Calculated properties

trigonal Ta$_2$Sn$_2$S$_7$Se (P3m1), +1.5% [11$\bar{2}$0] uniaxial strain | r2SCAN+SOC | calculated band-gap energy 0.00 eV
hexagonal Li$_3$P (P6$_3$/mmc) | DFT-LDA | calculated band-gap energy 0.51 eV
trigonal TiMoSi$_3$C$_5$ (P3m1), ε$_{biax}$ = -1% in the (0001) plane | hybrid DFT (HSE06) | density of states within about 0.2 eV of the Fermi energy 0.224 states/eV per atom
rhombohedral CaMnSi$_2$O$_6$ (R$\bar{3}$), -2% [11$\bar{2}$0] uniaxial strain | hybrid DFT (HSE06) | max. atomic spin moment m$_s$ 4.471 μ_B | ΔE vs. the undeformed cell 1.847 meV/atom | stress along the uniaxial loading direction (positive for tension) -2.317 GPa
monoclinic Be$_2$ZnSe$_3$ (Cc), ε$_{biax}$ = +3.6% in the (001) plane | PBEsol+D3(BJ) | calculated band-gap energy 2.33 eV
trigonal In$_2$Ga$_6$Se$_7$S (P3m1) | HSE06+D3(BJ) (remark: without LO-TO splitting) | highest-frequency Γ mode without LO–TO splitting 329 cm^-1
tetragonal MgSnP$_2$ (I$\bar{4}$2d) | PET-OMAD-S (machine-learned potential) | κ$_l$,avg (300 K) 15.55 W m⁻¹ K⁻¹ | lattice contribution to the thermal conductivity normal to the c axis at 300 K 15.03 W m⁻¹ K⁻¹ | phonon thermal conductivity along the c-axis at 300 K 16.61 W m⁻¹ K⁻¹ | Tr(κ$_L$)/3 at 300 K with zero isotopic mass variance 16.26 W m⁻¹ K⁻¹
La2Ag3AuSi4 (C222), at 4.5 GPa | vdW-DF-cx | density of states within about 0.2 eV of the Fermi energy 0.247 states/eV per atom
Sr3Sc4O9 (R-3) | hybrid DFT (HSE06) | lowest zone-centre optic mode frequency (negative when imaginary) -125.7 cm^-1
Cu3Au3As2 (Fmmm) | PET-MAD-S 1.6 (machine-learned potential) | max. Γ phonon freq. (computed cell) 334.9 cm^-1
rhombohedral Al$_3$GaS$_3$Se$_3$ (R3) | DFT (PBEsol) (remark: without LO-TO splitting) | highest-frequency Γ mode without LO–TO splitting 365 cm^-1
rhombohedral Ga$_2$AlBP$_4$ (R3m), ε$_{biax}$ = -0.75% in the (11$\bar{2}$0) plane | DFT (r2SCAN) (remark: without LO-TO splitting) | highest-frequency Γ mode without LO–TO splitting 735 cm^-1
Sc3Zn2Sn (P4/mmm) | DFT (r2SCAN) | phonon resistivity ρ$_{ph}$ perpendicular to c at T = 300 K 26.39 μΩ·cm | ρ$_c$ (phonon-limited, 300 K) 68.06 μΩ·cm | electron-phonon mass enhancement parameter λ 0.170 | electronic MFP λ$_e$ (T = 300 K) 7.531 nm
rhombohedral LiBiS$_2$ (R$\bar{3}$m), ε$_{biax}$ = +0.75% in the (0001) plane | TASK | calculated band-gap energy 2.37 eV
Zn5S3Te2 (R3m) | Stillinger-Weber (force field) | Voigt–Reuss–Hill shear modulus 35.86 GPa | Young's modulus (Voigt–Reuss–Hill average) 96.52 GPa | C$_{11}$ 188.5 GPa | C$_{12}$ 94.51 GPa | C$_{13}$ 68.37 GPa | C$_{33}$ 127.5 GPa
rhombohedral MgZn$_2$In$_2$O$_6$ (R3m), ε$_{biax}$ = +2% in the (11$\bar{2}$0) plane | HISS | calculated minimum direct energy gap 3.404 eV